Calculated properties

Within rVV10, ordered ZrNbSn<sub>0.75</sub>Ge<sub>0.25</sub> (Amm2) (remark: doubtful: it includes the strain energy of another functional's geometry) is found to have a ΔE<sub>mix</sub> vs. I4/mmm ZrNbSn and I4/mmm ZrNbGe of 18.91 meV/atom.
Within PET-OMat-S (machine-learned potential), ordered ZrNbSn<sub>0.25</sub>Ge<sub>0.75</sub> (Amm2) (remark: doubtful: the cell and its end members may not have kept one structure) is found to have a ΔE<sub>mix</sub> vs. I4/mmm ZrNbSn and I4/mmm ZrNbGe of 20.99 meV/atom.